compound & space group & system & theory & remark & result \\
\hline
GaIn7O12 & C2/c, monoclinic & Mg_{Ga} defect, optimal growth conditions for forming the defect & r2SCAN with HSE06 band edges & further charges may be stable & formation energy with Fermi level at valence band top (charge +1) 1.94 eV; formation energy with Fermi level at valence band top (charge 0) 1.94 eV; formation energy with Fermi level at valence band top (charge -1) 2.81 eV \\
(001)-oriented strontium hypophosphite surface & C2/c, monoclinic & HO-terminated, with O beneath & r2SCAN+rVV10 & - & filled surface states above valence top 0.21 eV; tensile surface stress averaged over directions 0.4 N/m \\
HZO & P-1, triclinic & vacancy-mediated oxygen self-diffusion, ion charge: -2, path: the easiest & r2SCAN on a learned potential's paths & - & migration barrier 0.91 eV \\
(10-1)-oriented LSO surface & P21/c, monoclinic & O-terminated, with O, O and Lu beneath, from the bulk band edges & r²SCAN & - & ionization energy 6.98 eV \\
barium zinc pyrophosphate & P-1, triclinic & F_{O} defect, Wyckoff 2i, x = 0.3, y = 0.65, z = 0.43, growth conditions giving the defect its lowest formation energy & r2SCAN with HSE06 band edges & - & formation energy with Fermi level at valence band top (charge +1) -2.67 eV; formation energy with Fermi level at valence band top (charge 0) 2.56 eV; formation energy with Fermi level at valence band top (charge -1) 6.20 eV \\
Al3Hf3C5 & P63/mmc, hexagonal & - & r²SCAN & - & states at Fermi level with spin-orbit coupling 0.08 per eV per atom; cohesive energy with spin-orbit coupling 6.80 eV/atom \\
(100)-oriented cubic barium titanate surface & Pm-3m, cubic & TiO2-terminated, with BaO beneath, from the bulk band edges & HSE06 & - & ionization energy 7.70 eV \\
diamond cubic silicon & - & Au_{Si}-N_{Si} complex & HSE06 & - & binding energy (positive if they attract) (Fermi level at the valence band's top) 1.25 eV; binding energy (positive if they attract) (Fermi level at mid-gap) 1.72 eV; binding energy (positive if they attract) (Fermi level at the conduction band's bottom) 1.43 eV; binding energy (positive if they attract) (between neutral defects) 1.72 eV \\
Sc2O3 & - & Sc migration by the vacancy mechanism, bixbyite, charge -3 & HSE06 & not checked against measurements & migration barrier (one hop, over the shortest distance, 3.24 Å) 2.76 eV \\
(001)-oriented CoBiBa2O6 surface & I4/mmm, tetragonal & O-terminated, with 2 Ba beneath and, on the other side, BiCoO4-terminated, with O beneath & r²SCAN & - & mean surface energy 0.85 J/m²; mean tensile surface stress averaged over directions 2.5 N/m \\
sphalerite zinc telluride & - & Cl_{Te}-V_{Te} complex & HSE06 & v_Te can rearrange into a lower defect & binding energy (positive if they attract) (Fermi level at the valence band's top) -0.52 eV \\
Te2SO7 & Pmn21 & (110) surface, ending in 2 O over O, from the bulk band edges & HSE06 & - & electron affinity 3.35 eV \\
Mo4Y2O15 & P21/c, monoclinic & Nb_{Mo} defect, site multiplicity 4, Wyckoff letter e, coordinates 0.12 0.1 0.16 & DD-RSH-CAM & - & transition level above valence band (+2/+1) 1.94 eV; transition level below conduction band (+2/+1) 4.68 eV; transition level above valence band (+1/0) 2.64 eV; transition level below conduction band (+1/0) 3.98 eV; transition level above valence band (0/-1) 3.17 eV; transition level below conduction band (0/-1) 3.46 eV \\
CuMg6ZnO8 & P4/mmm & (001) surface, ending in Mg2O2 over CuMgO2 & r²SCAN & - & work function 3.32 eV \\
monoclinic zirconia & - & F_{i}-H_{i} complex & HSE06 & F_i–H_i can rearrange into a lower defect; F_i(+1) can rearrange into a lower defect; F_i can rearrange into a lower defect & binding energy (positive if they attract) (Fermi level at the host's own trapped hole's level) -0.06 eV \\
(0001)-oriented Nb4NiS8 surface & P63/mmc, hexagonal & terminated by half a layer of Ni, with 4 S beneath & r²SCAN & - & work function 5.17 eV \\
magnesium silicon phosphide & Pna21, orthorhombic & Al_{Si} defect & HSE06 & further charges may be stable & transition level above valence band (+1/-1) 0.10 eV; transition level below conduction band (+1/-1) 2.44 eV \\
FeIBr5 & C2/c, monoclinic & - & r2SCAN+U+rVV10 & - & volume 34.0 Å³/atom \\
Pb0.491Ba0.509S & Fm-3m & random alloy & r2SCAN+rVV10 & - & energy of formation -1.56 eV/atom \\
(100)-oriented Ga2Nb3 surface & P4/mbm, tetragonal & terminated by half a layer of Nb, with Ga beneath & r²SCAN & - & work function 3.96 eV \\
YF3 & P-3c1 & interstitial Y & r2SCAN with HSE06 band edges & - & transition level above valence band (0/-1) 8.47 eV; transition level below conduction band (0/-1) 1.55 eV \\
low quartz (silica) & - & C_{O}-C_{O} complex & HSE06 & C_O–C_O(-4) may not be converged & net spin moment (charge -4) 0 μB \\
Ti4Ge3Si & P21/m, monoclinic & neutral V_{Ti} defect, 2e site (0.37, 0.25, 0.09), under Ti-rich conditions & r²SCAN & - & unrelaxed formation energy 2.80 eV; change of net moment 0.0 μB \\
CaGeO3 perovskite & Pnma & (010) surface, ending in CaO over O, from the bulk band edges & HSE06 & - & ionization energy 5.14 eV \\